Computed values

## ordered Cd$_{0.5}$Zn$_{0.5}$S in P3m1, #156, +4.5% biaxial strain in the (11-20) plane
LDA results
computed smallest direct gap: 0.896 eV